According to r²SCAN, Ge at the Σ13 (31-40)[0001] STGB in hcp Ru (substituting for Ru 2.5 Å from the boundary plane, one solute atom per 0.83 nm²) (remark: this method missed its lab check) has an E_seg vs. substitutional solute in bulk Ru (E_seg < 0: segregation favored) of -0.33 eV.
According to r2SCAN+rVV10 on rev-vdW-DF2 geometries, an ordered monolayer of the carboxylic acid C5H10O2 (R-COOH → RCOO* + H*, R = butyl, H* on a surface anion) on bare tetragonal SrTiO3(001), TiO2-ended (3.3 molecules per nm², 1 per cell) (remark: this kind of calculation missed its lab check; such changes were mostly too negative) has a work function shift relative to the uncoated surface, from the vacuum potential step in the absence of band bending of -0.73 eV.
At the rev-vdW-DF2//r2SCAN+rVV10 level, the reaction Cu* + 2 Cl* + Hacnac(g) → Cu vacancy + CuCl(acnac)(g) + HCl(g) (acnac = 4-iminopent-2-en-2-olate) at a top Cu atom (originally bonded to 4 Cl) on (001) CuCl2 surface (1.67 nm² cell) (remark: r2SCAN+rVV10 missed its lab check on which materials etch; a lower magnetic state may exist; its electronic state is in doubt) shows an overall reaction energy per atom removed of 2.44 eV.
At the binary-encounter-Bethe (BEB) theory on G0W0 levels//ωB97X-D3(BJ) level, gaseous SeCl(NCO) (name: chloro(isocyanato)selenium) (remark: not checked against measurements) shows a Maxwellian electron-impact ionization rate coefficient at Te = 2 eV of 3e-16 m³/s, a Maxwellian electron-impact ionization rate coefficient at Te = 3 eV of 2.3e-15 m³/s, a Maxwellian electron-impact ionization rate coefficient at Te = 5 eV of 1.5e-14 m³/s and a Maxwellian electron-impact ionization rate coefficient at Te = 10 eV of 7.9e-14 m³/s.
At the r2SCAN on HSE06 geometries level, K at an interstitial site in α-quartz SiO2 (charge 0, spin 1/2, about C1 symmetry, nucleus: O with 2 Si at 1.59 to 1.72 Å and 1 K at 2.46 Å, 1.72 Å from the atom with the most spin) (remark: this charge is never the stable one) shows a ¹⁷O quadrupole coupling constant of -5.67 MHz and a N↑ − N↓ in the atom's Voronoi cell of 0.020 electrons.
At the ωB97M-V/SMD//B3LYP-D4 level, the second activated complex formed as HF breaks the Si–N bond of Si(OH)3–NHSiH3 (a cluster mimicking silicon nitride) in aqueous medium (4 further explicit waters, etchant at 1 mol/L, associative path; at this point: Si-N breaks) shows a Wiberg bond index (WBI) for the Si-N bond to the departing group of 0.11, an IAO-derived charge of the silicon center of 1.96 e and a net atomic charge of the leaving N from IAO population analysis of -1.00 e.
At the RPBE on r2SCAN geometries level, interstitial Ta in amorphous Ti38B25N37 (relaxed from the largest voids, mean over sites) (remark: the same calculation in r2SCAN missed its lab check; a learned potential made the glass; the glass settled further at some sites; single hops understate the barrier to diffusion) shows a smallest single-jump activation barrier of 2.34 eV and an E_sol at the saddle point of the easiest hop, referenced to bulk Ta of 2.25 eV.
According to GGA-PBEsol, a free-standing 0.46 nm diameter [110] nanowire of Ni (space group Fm-3m) (4 atoms per repeat, 300 K, current along the wire) (remark: not checked against measurements) has a G_ball of 5.22 G₀, an area-normalized ballistic conductance of 2.39 ×10¹⁵ S/m², a (G_bal/A)/(G_bal/A)_bulk of 1.25, a conductivity normalised by its bulk value at the same constant τ of 1.30 and a percentage of ballistic conductance carried by majority-spin electrons of 29 %.
At the r2SCAN+rVV10 level, the band of the O-H stretch of hydrogen-bonded OH bonded to three Al (3 modes per cell) at the reacting site before the step O-H* + SiMe3(NMe2) → O-SiMe3* + HNMe2 on hydroxylated α-Al2O3(1-102), with 4.1 terminal OH and 4.1 bridging OH per nm² (1.2 nm² cell) (remark: not checked against measurements) shows an IR band intensity per simulation cell (electric field along the surface normal) of 440 km/mol.
At the r²SCAN level, the Sr-H pair (Sr(Zr)–H(i)) in m-ZrO2 (charge -1) shows a QTAIM charge of a single O atom 1.0 Å away from the defect centre of -1.38 e, a QTAIM charge of a single O atom 2.1 Å away from the defect centre of -1.28 e, a QTAIM charge of a single O atom 2.4 Å away from the defect centre of -1.29 e, a QTAIM charge of a single O atom 2.5 Å away from the defect centre of -1.35 e, a Zr Bader charge averaged over 2 atoms located 2.6 Å from the center of the defect of 2.64 e and a QTAIM charge of a single O atom 2.8 Å away from the defect centre of -1.37 e.
According to HSE06 + one-dimensional multiphonon theory, substitutional Cr on the Al site in rhombohedral AlLaO3 (net spin 2 μB at charge +1 and 3 μB at charge 0) (remark: depends on where the coupling is taken; such values missed their lab check badly, and real capture can be far faster) has a direct multiphonon hole capture cross-section at room temperature, charge state 0 of 2e-16 cm², a direct multiphonon hole capture cross-section at 150 K, charge state 0 of 2.2e-16 cm², a direct multiphonon hole capture cross-section at 450 K, charge state 0 of 2.1e-16 cm², a direct multiphonon hole capture coefficient at room temperature for the defect in charge state 0 of 1.4e-09 cm³/s and an activation energy of the hole capture cross section near 300 K for charge state 0 of 0.00 eV.
According to r2SCAN+rVV10, the reaction O-H* + Ti(NMe2)4 → O-Ti(NMe2)3* + HNMe2 (first ligand exchange) on hydroxylated bixbyite Y2O3(111) with 3.1 bridging OH/nm² (1.94 nm² cell) (remark: not checked against measurements) has a reaction energy from separated reactants to separated products of -1.79 eV, a ΔE_rxn from the separated reactants to the adsorbed products, prior to desorption of -2.43 eV and a desorption energy E_des (gaseous product) of 0.65 eV.
At the r2SCAN+rVV10 level, initially unpassivated tungsten (100) surface with fluorine adsorbed to an areal density of 10.0 atoms/nm² (0.80 nm² cell) (remark: r2SCAN+rVV10's magnetism here may be an artefact) shows an average Bader charge, before surface modification, on surface W atoms that receive 1 added F of -0.11 e, a final-state mean Bader charge of surface tungsten bonded to 1 added F of 0.64 e, a mean W–W back-bond length before modification, for back bonds that stay intact, surface W bonded to 1 of the added F of 2.730 Å and an average backbond length to W after the modification for surface W bound to 1 of the added F (intact backbonds only) of 2.994 Å.
According to r²SCAN, an O atom (bonded to 3 In and 1 Ga; 2.69 Å from the defect) at an O vacancy holding one H (charge -1; as H on metal; the missing O was bonded to 2 In and 2 Ga; nearest metals In at 1.9 Å, Ga at 2.1 Å, In at 2.2 Å, Ga at 2.3 Å and Ga at 3.4 Å) in amorphous oxide of In and Ga in the atomic ratio 2:1 (remark: not checked against measurements; a learned potential made the glass; it may ionize in a larger cell; metals trap two of the electrons, and in HSE06 such forms are almost never as stable as charge +1; includes a lasting rearrangement of the glass; without the cell's charged background, about 0.2 eV higher per unit of positive charge; with the core hole its sign may differ) has an initial-state O 1s core-level shift (CLS) from the mean O binding energy in the defect-free film of 0.33 eV and an initial-state O 1s core-level binding energy shift relative to the same atom in the defect-free structure of 0.20 eV.
At the PBEsol on r2SCAN geometries level, Nb diffusing by the vacancy mechanism in RuSi (space group Pm-3m) (on Ru's site, paired with a vacancy of Ru) (remark: not checked against measurements; an upper bound; activation energies built on it missed their lab check) shows a migration barrier in all three dimensions of 3.34 eV and a highest saddle-point energy for solute jumps, relative to the most stable solute–vacancy pair of 2.32 eV.
At the RPBE ΔSCF on r2SCAN+rVV10 geometries level, a Cl atom (bonded to 3 Ag of the surface) of the adsorbed product of the step MoO2Cl2 → MoO2Cl* + Cl* on bare Ag(111) (coverage 0.87 per nm²) (remark: its lab check passed, but had no case like this; the product may have lower forms) shows a binding energy of the Cl 2p3/2 photoemission line (zero at the Fermi level, calibrated using one measured line) of 197.68 eV.
At the transition-state theory with Eckart tunneling on ωB97M-V//ωB97X-D3(BJ) level, the gas-phase protolysis ScCp2Cl + HCOOH → Sc(HCOO)CpCl + CpH (remark: this method missed its lab check on rates; overstated, as the saddle lies below the reactants) shows a log10 of the bimolecular rate constant in cm³/(molecule·s) at 100 °C (high-pressure limit) of -14.4, a log10 of the bimolecular rate constant in cm³/(molecule·s) at 200 °C (high-pressure limit) of -14.7, a log10 of the bimolecular rate constant in cm³/(molecule·s) at 300 °C (high-pressure limit) of -14.7 and a log10 of the bimolecular rate constant in cm³/(molecule·s) at 400 °C (high-pressure limit) of -14.8.
According to LAK on r2SCAN geometries, an O atom (bonded to 3 Ga; 2.86 Å from the defect) at an O vacancy (charge +2; the missing O was bonded to 1 In and 2 Ga; nearest metals In at 2.3 Å, Ga at 2.5 Å, Ga at 2.9 Å, Ga at 3.1 Å and Ga at 3.3 Å) in amorphous oxide of In and Ga in the atomic ratio 1:5 (remark: such values missed their lab check; a learned potential made the glass; includes a lasting rearrangement of the glass) has a ¹⁷O quadrupole coupling constant (C_Q) of 3.73 MHz.
At the LAK on r2SCAN geometries level, GaAs:Ca (F-43m, [Ca] = 1.4×10²¹ cm⁻³, 6.25% of the Ga sublattice) (periodic array of neutral dopants, at the undoped r2SCAN lattice, no spin-orbit coupling) (remark: not checked against measurements) shows an impurity scattering potential for holes (rms matrix element times cell volume) at q = 0.78 Å⁻¹ and 0.29 eV from the valence band edge of 82 eV Å³.
At the ωB97M-V//r2SCAN+rVV10 level, the reaction Ga* + 3 F* + 3 Hdmae(g) → Ga vacancy + Ga(dmae)3(g) + 3 HF(g) (dmae = 2-dimethylaminoethoxide) at a top Ga atom (originally bonded to 5 F) on GaF3(01-12) at its fivefold site (2.01 nm² cell) (remark: r2SCAN+rVV10 missed its lab check on which materials etch) shows an overall reaction energy per atom removed of 3.74 eV.
At the RPBE-D3//r2SCAN+rVV10 level, MoF6/wz-ZnO(10-10) (clean) (coverage 0.75 per nm², reacted: split into MoOF5 (with O from the surface, on Zn) and F (on Zn), 1 Mo-F bond opened) (remark: not checked against measurements; other products may be lower) shows a reactive adsorption energy from the gas (negative if exothermic) of -2.68 eV.
At the optB88-vdW//rev-vdW-DF2 level, Pt(PF3)2* dissociation into Pt(PF3)* and PF3* on Pt(111) (remark: this method puts whole depositions too far uphill) shows a ΔEr (each adsorbed species calculated separately) of -0.05 eV.
According to rev-vdW-DF2, SiH3 adsorbed on Si-terminated C54-TiSi2(111) precovered with 1.7 C6H6 per nm² (1.82 nm² cell) has a nearest-neighbor distance from adsorbate Si to surface Si of 2.29 Å, a closest Si(ads)–Ti(surf) contact of 2.85 Å, a closest H(ads)–Ti(surf) contact of 1.98 Å and a length of the longest Si-H bond within the adsorbed species of 1.57 Å.
At the r²SCAN level, an O atom (of a hydroxyl; neighbours Ga at 1.87 Å (which has 4 O), Zn at 2.00 Å (4 O); H at 1.001 Å; 1.0 Å from the defect) at interstitial H (charge -1; as a hydroxyl; nearest metals Ga at 2.5 Å, Zn at 2.5 Å, In at 3.0 Å, In at 3.0 Å and Ga at 3.0 Å) in amorphous phase of In-Ga-Zn-O with 1:3:6 cation stoichiometry (remark: such values missed their lab check; a learned potential made the glass; it may ionize in a larger cell; metals trap two of the electrons, and in HSE06 such forms are almost never as stable as charge +1; the sign means little, as η is near 1) shows a ¹⁷O quadrupole coupling constant (C_Q) of -4.97 MHz and a quadrupolar asymmetry of 0.98.